Calculated properties

r2SCAN with HSE06 band edges run on monoclinic hafnium oxide, substitutional Co on the Hf site (remark: this method missed its lab check on levels) finished: zero phonon line (electron capture at charge -1) = 3.31 eV, relaxation energy (electron capture at charge -1) = 0.87 eV, mean phonon energy (electron capture at charge -1) = 69 meV, lower bound on the Huang Rhys factor (electron capture at charge -1) = 12.5, classical barrier to nonradiative capture (electron capture at charge -1) = 1.71 eV, emission width at 300 K (electron capture at charge -1) = 0.62 eV
DFT-HSE06 run on zinc-blende GeSi (F-43m), Gd on Si's site (remark: not converged with the cell's size; a charge may not be stable; not checked against measurements) finished: zero phonon line (electron capture at charge 0) = 0.68 eV, relaxation energy (electron capture at charge 0) = 0.31 eV, mean phonon energy (electron capture at charge 0) = 18 meV, lower bound on the Huang Rhys factor (electron capture at charge 0) = 17.1, classical barrier to nonradiative capture (electron capture at charge 0) = 0.11 eV, emission peak if radiative (electron capture at charge 0) = 0.37 eV
r2SCAN+rVV10 with HSE06 band edges run on zinc-blende GaSb (F-43m), Zr on Ga's site (remark: an unsure finite-size correction; this method missed its lab check on levels) finished: zero phonon line (electron capture at charge +1) = 0.49 eV, relaxation energy (electron capture at charge +1) = 0.06 eV, emission width at 300 K (electron capture at charge +1) = 0.13 eV
DFT-HSE06 run on Al7BN8 (Cm), Mg interstitial, an ordered alloy (remark: a lower state may be missing; the guest may have taken a host atom's site; the carriers may be the host's own; a charge may not be stable; this method missed its lab check on levels) finished: zero phonon line (hole capture at charge +1) = 2.89 eV, relaxation energy (hole capture at charge +1) = 1.36 eV, emission peak if radiative (hole capture at charge +1) = 1.53 eV, emission width at 300 K (hole capture at charge +1) = 0.82 eV
r2SCAN+rVV10 with HSE06 band edges run on cristobalite-like germanium diselenide (I-42d), substitutional P on the Ge site (remark: this method missed its lab check on levels) finished: zero phonon line (hole capture at charge -1) = 1.41 eV, relaxation energy (hole capture at charge -1) = 0.51 eV, mean phonon energy (hole capture at charge -1) = 18 meV, lower bound on the Huang Rhys factor (hole capture at charge -1) = 27.7, classical barrier to nonradiative capture (hole capture at charge -1) = 0.41 eV, emission width at 300 K (hole capture at charge -1) = 0.39 eV
r2SCAN with HSE06 band edges run on tetragonal barium titanate, substitutional N on the O site, on the 2c site with 2 Ti neighbours at a mean 1.99 Å (remark: the perfect host is probably unstable at 0 K; this method missed its lab check on levels) finished: zero phonon line (electron capture at charge 0) = 1.82 eV, relaxation energy (electron capture at charge 0) = 1.03 eV, mean phonon energy (electron capture at charge 0) = 59 meV, lower bound on the Huang Rhys factor (electron capture at charge 0) = 17.6, classical barrier to nonradiative capture (electron capture at charge 0) = 0.15 eV, emission width at 300 K (electron capture at charge 0) = 0.64 eV
DD-RSH-CAM run on CdI2-type hafnium disulfide, C interstitial (remark: a lower state may be missing; a charge may not be stable; this method missed its lab check on levels) finished: zero phonon line (hole capture at charge -1) = 1.05 eV, relaxation energy (hole capture at charge -1) = 0.70 eV, mean phonon energy (hole capture at charge -1) = 52 meV, classical barrier to nonradiative capture (hole capture at charge -1) = 0.05 eV
r2SCAN with HSE06 band edges + a polaron self-interaction correction run on Al3YN4 (Cm), substitutional La on the Y site, an ordered alloy finished: zero phonon line (electron capture at charge +1) = 3.08 eV, relaxation energy (electron capture at charge +1) = 0.66 eV, mean phonon energy (electron capture at charge +1) = 66 meV, lower bound on the Huang Rhys factor (electron capture at charge +1) = 10.1, classical barrier to nonradiative capture (electron capture at charge +1) = 2.20 eV, emission width at 300 K (electron capture at charge +1) = 0.53 eV
r2SCAN with HSE06 band edges run on 4H-silicon carbide, substitutional Li on the Si site, on the 2a site with 4 C neighbours at a mean 1.88 Å finished: zero phonon line (hole capture at charge -2) = 1.74 eV, relaxation energy (hole capture at charge -2) = 0.22 eV, mean phonon energy (hole capture at charge -2) = 79 meV, lower bound on the Huang Rhys factor (hole capture at charge -2) = 2.7, classical barrier to nonradiative capture (hole capture at charge -2) = 2.67 eV, emission width at 300 K (hole capture at charge -2) = 0.32 eV
DD-RSH-CAM run on Al7InN8 (Cm), substitutional Cr on the In site, an ordered alloy (remark: this method missed its lab check on levels) finished: zero phonon line (electron capture at charge +1) = 2.73 eV, relaxation energy (electron capture at charge +1) = 1.01 eV, mean phonon energy (electron capture at charge +1) = 95 meV, lower bound on the Huang Rhys factor (electron capture at charge +1) = 10.6, classical barrier to nonradiative capture (electron capture at charge +1) = 0.73 eV, emission peak if radiative (electron capture at charge +1) = 1.72 eV
DFT-HSE06 run on 2H-tungsten diselenide, substitutional Fe on the W site (remark: this method missed its lab check on levels) finished: zero phonon line (electron capture at charge 0) = 0.87 eV, relaxation energy (electron capture at charge 0) = 0.08 eV, emission peak if radiative (electron capture at charge 0) = 0.79 eV, emission width at 300 K (electron capture at charge 0) = 0.15 eV
DD-RSH-CAM run on tetragonal lead titanate, substitutional Bi on the Pb site (remark: this method missed its lab check on levels) finished: zero phonon line (hole capture at charge 0) = 2.81 eV, relaxation energy (hole capture at charge 0) = 1.06 eV, mean phonon energy (hole capture at charge 0) = 79 meV, lower bound on the Huang Rhys factor (hole capture at charge 0) = 13.4, classical barrier to nonradiative capture (hole capture at charge 0) = 0.72 eV, emission peak if radiative (hole capture at charge 0) = 1.75 eV
DD-RSH-CAM run on YAG (Y3Al5O12) (Ia-3d), As on O's site (remark: this method missed its lab check on levels) finished: zero phonon line (hole capture at charge -1) = 5.09 eV, relaxation energy (hole capture at charge -1) = 1.06 eV, mean phonon energy (hole capture at charge -1) = 68 meV, lower bound on the Huang Rhys factor (hole capture at charge -1) = 15.7, classical barrier to nonradiative capture (hole capture at charge -1) = 3.81 eV, emission peak if radiative (hole capture at charge -1) = 4.03 eV
DD-RSH-CAM run on 2H-molybdenum disulfide (P6_3/mmc), substitutional Ti on the Mo site (remark: this method missed its lab check on levels) finished: zero phonon line (hole capture at charge -2) = 0.84 eV, relaxation energy (hole capture at charge -2) = 0.02 eV, emission peak if radiative (hole capture at charge -2) = 0.82 eV, emission width at 300 K (hole capture at charge -2) = 0.07 eV
DD-RSH-CAM run on alpha-alumina (R-3c), substitutional C on the O site finished: zero phonon line (hole capture at charge -1) = 5.10 eV, relaxation energy (hole capture at charge -1) = 1.40 eV, mean phonon energy (hole capture at charge -1) = 84 meV, lower bound on the Huang Rhys factor (hole capture at charge -1) = 16.6, classical barrier to nonradiative capture (hole capture at charge -1) = 2.45 eV, emission peak if radiative (hole capture at charge -1) = 3.70 eV
r2SCAN with HSE06 band edges + a polaron self-interaction correction run on Si2CN4 (Aea2), As on C's site (remark: this method missed its lab check on levels) finished: zero phonon line (electron capture at charge 0) = 3.24 eV, relaxation energy (electron capture at charge 0) = 0.71 eV, mean phonon energy (electron capture at charge 0) = 94 meV, lower bound on the Huang Rhys factor (electron capture at charge 0) = 7.5, classical barrier to nonradiative capture (electron capture at charge 0) = 2.28 eV, emission width at 300 K (electron capture at charge 0) = 0.62 eV
DD-RSH-CAM run on sinoite (disilicon dinitride oxide), substitutional Fe on the Si site (remark: this method missed its lab check on levels) finished: zero phonon line (hole capture at charge -2) = 6.05 eV, relaxation energy (hole capture at charge -2) = 0.92 eV, mean phonon energy (hole capture at charge -2) = 109 meV, lower bound on the Huang Rhys factor (hole capture at charge -2) = 8.4, classical barrier to nonradiative capture (hole capture at charge -2) = 7.19 eV, emission peak if radiative (hole capture at charge -2) = 5.14 eV
DD-RSH-CAM run on tausonite (strontium titanate), substitutional B on the Sr site (remark: this method missed its lab check on levels) finished: zero phonon line (hole capture at charge 0) = 3.81 eV, relaxation energy (hole capture at charge 0) = 0.96 eV, mean phonon energy (hole capture at charge 0) = 94 meV, lower bound on the Huang Rhys factor (hole capture at charge 0) = 10.2, classical barrier to nonradiative capture (hole capture at charge 0) = 2.14 eV, emission peak if radiative (hole capture at charge 0) = 2.86 eV
r2SCAN with HSE06 band edges run on alpha-quartz silica, substitutional As on the O site (remark: this method missed its lab check on levels) finished: zero phonon line (hole capture at charge -1) = 5.18 eV, relaxation energy (hole capture at charge -1) = 0.92 eV, mean phonon energy (hole capture at charge -1) = 86 meV, lower bound on the Huang Rhys factor (hole capture at charge -1) = 10.7, classical barrier to nonradiative capture (hole capture at charge -1) = 4.92 eV, emission width at 300 K (hole capture at charge -1) = 0.69 eV
r2SCAN with HSE06 band edges + a polaron self-interaction correction run on alpha-quartz germanium dioxide (P3_121), substitutional Ga on the Ge site (remark: this method missed its lab check on levels) finished: zero phonon line (electron capture at charge 0) = 3.24 eV, relaxation energy (electron capture at charge 0) = 1.24 eV, mean phonon energy (electron capture at charge 0) = 59 meV, lower bound on the Huang Rhys factor (electron capture at charge 0) = 21.0, classical barrier to nonradiative capture (electron capture at charge 0) = 0.81 eV, emission width at 300 K (electron capture at charge 0) = 0.70 eV
r2SCAN with HSE06 band edges run on C (Fd-3m), interstitial Cl (remark: a lower state may be missing) finished: zero phonon line (hole capture at charge -1) = 3.14 eV, relaxation energy (hole capture at charge -1) = 0.21 eV, mean phonon energy (hole capture at charge -1) = 143 meV, lower bound on the Huang Rhys factor (hole capture at charge -1) = 1.4, classical barrier to nonradiative capture (hole capture at charge -1) = 10.48 eV, emission width at 300 K (hole capture at charge -1) = 0.41 eV
DFT-HSE06 run on indium gallium zinc oxide (ZnInGaO4) (R3m), F interstitial (remark: a lower state may be missing; this method missed its lab check on levels) finished: zero phonon line (electron capture at charge 0) = 1.97 eV, relaxation energy (electron capture at charge 0) = 2.31 eV
r2SCAN with HSE06 band edges run on zinc-blende AlP (F-43m), Co on Al's site (remark: this method missed its lab check on levels) finished: zero phonon line (electron capture at charge 0) = 1.42 eV, relaxation energy (electron capture at charge 0) = 0.25 eV, mean phonon energy (electron capture at charge 0) = 45 meV, lower bound on the Huang Rhys factor (electron capture at charge 0) = 5.5, classical barrier to nonradiative capture (electron capture at charge 0) = 1.41 eV, emission width at 300 K (electron capture at charge 0) = 0.30 eV
DD-RSH-CAM run on GeAsSe (Pnna), Si interstitial (remark: a lower state may be missing; the guest may have taken a host atom's site; this method missed its lab check on levels) finished: zero phonon line (electron capture at charge +1) = 1.31 eV, relaxation energy (electron capture at charge +1) = 0.18 eV, emission peak if radiative (electron capture at charge +1) = 1.13 eV, emission width at 300 K (electron capture at charge +1) = 0.24 eV
DD-RSH-CAM run on boron carbide (B4C) (Cm), Cr interstitial (remark: a lower state may be missing; this method missed its lab check on levels) finished: zero phonon line (electron capture at charge +2) = 2.68 eV, relaxation energy (electron capture at charge +2) = 0.19 eV, mean phonon energy (electron capture at charge +2) = 88 meV, lower bound on the Huang Rhys factor (electron capture at charge +2) = 2.1, classical barrier to nonradiative capture (electron capture at charge +2) = 8.18 eV, emission peak if radiative (electron capture at charge +2) = 2.49 eV
r2SCAN with HSE06 band edges run on c-silicon, Te on a lattice site finished: zero phonon line (hole capture at charge +1) = 0.64 eV, relaxation energy (hole capture at charge +1) = 0.05 eV, emission width at 300 K (hole capture at charge +1) = 0.12 eV
DFT-HSE06 run on rutile tin dioxide, substitutional Mn on the Sn site (remark: this method missed its lab check on levels) finished: zero phonon line (hole capture at charge -1) = 2.34 eV, relaxation energy (hole capture at charge -1) = 1.04 eV, mean phonon energy (hole capture at charge -1) = 68 meV, lower bound on the Huang Rhys factor (hole capture at charge -1) = 15.3, classical barrier to nonradiative capture (hole capture at charge -1) = 0.41 eV, emission peak if radiative (hole capture at charge -1) = 1.30 eV
DD-RSH-CAM run on Al7ScN8 (Cm), Ti interstitial, an ordered alloy (remark: a lower state may be missing; this method missed its lab check on levels) finished: zero phonon line (electron capture at charge +3) = 3.20 eV, relaxation energy (electron capture at charge +3) = 0.87 eV, mean phonon energy (electron capture at charge +3) = 85 meV, lower bound on the Huang Rhys factor (electron capture at charge +3) = 10.3, classical barrier to nonradiative capture (electron capture at charge +3) = 1.55 eV, emission peak if radiative (electron capture at charge +3) = 2.32 eV
DFT-HSE06 run on α-silicon nitride, substitutional Ca on the Si site, on the 6c site with 4 N neighbours at a mean 1.74 Å (remark: a charge may not be stable) finished: zero phonon line (electron capture at charge -1) = 3.43 eV, relaxation energy (electron capture at charge -1) = 0.98 eV, mean phonon energy (electron capture at charge -1) = 91 meV, lower bound on the Huang Rhys factor (electron capture at charge -1) = 10.8, classical barrier to nonradiative capture (electron capture at charge -1) = 1.52 eV, emission peak if radiative (electron capture at charge -1) = 2.44 eV
r2SCAN with HSE06 band edges run on ferroelectric LiTaO3 (R3c), C on O's site finished: zero phonon line (hole capture at charge -2) = 3.38 eV, relaxation energy (hole capture at charge -2) = 1.11 eV, mean phonon energy (hole capture at charge -2) = 70 meV, lower bound on the Huang Rhys factor (hole capture at charge -2) = 15.9, classical barrier to nonradiative capture (hole capture at charge -2) = 1.17 eV, emission width at 300 K (hole capture at charge -2) = 0.70 eV
r2SCAN with HSE06 band edges run on ZrO2 (P42/nmc), Be on Zr's site finished: zero phonon line (electron capture at charge +4) = 4.67 eV, relaxation energy (electron capture at charge +4) = 1.10 eV, mean phonon energy (electron capture at charge +4) = 84 meV, lower bound on the Huang Rhys factor (electron capture at charge +4) = 13.1, classical barrier to nonradiative capture (electron capture at charge +4) = 2.89 eV, emission width at 300 K (electron capture at charge +4) = 0.75 eV
DFT-HSE06 run on AlIn3As4 (P-43m), substitutional Ni on the Al site, an ordered alloy (remark: this method missed its lab check on levels) finished: zero phonon line (electron capture at charge 0) = 0.88 eV, relaxation energy (electron capture at charge 0) = 0.20 eV, mean phonon energy (electron capture at charge 0) = 22 meV, lower bound on the Huang Rhys factor (electron capture at charge 0) = 9.1, classical barrier to nonradiative capture (electron capture at charge 0) = 0.58 eV, emission peak if radiative (electron capture at charge 0) = 0.68 eV